rock-salt HfC, -1% isotropic strain within the (110) plane; DFT (PBEsol); cell volume per atom: 12.0 A^3/atom